Calculated properties

Formula  Case  Functional  Remark  Core-level Zn 2p3/2 binding energy (from the vacuum level of the adsorbate-free surface, calibrated to one measured line) [eV]
hydroxylated wurtzite ZnO(0001) with a bridging OH density of 5.6 × 10¹⁴ cm⁻²  Zn atom (in C2H5O3Zn; bonded to C, and to 2 O of the surface) of the adsorbed product of the step O-ZnEt* + O3 → O-Zn(CH2CH2-OOOH)* (earlier: ZnEt2 binds at O-H and loses Et as C2H6), 0.92 nm⁻² coverage  r²SCAN ΔSCF on r²SCAN+rVV10 geometries  its lab check passed, but had no case like this; the slab has an unscreened polarization field; the slab's own field lowers the top's lines by roughly 0.2 eV against the substrate's; its calibration, in a metal, may not carry over; the product may have lower forms  1024.88
bare non-crystalline InGaZnO4  surface Zn atom (bonded to 4 O; 1.6 Å below the adsorbate-free surface's top heavy atom) beside intact adsorbed SiH(NMe2)3, 0.86 nm⁻² coverage  PBEsol ΔSCF on r²SCAN+rVV10 geometries  its lab check passed, but had no case like this; one small patch, and a learned potential made the glass; its calibration, in a metal, may not carry over; at best metastable, as a reacted form is lower; a bond of the surface opens  1027.14